Simulation summary

crystal, symmetry, functional, computed bandgap energy [eV]
CuInSiS₄, #82, HSE06 hybrid DFT, 2.72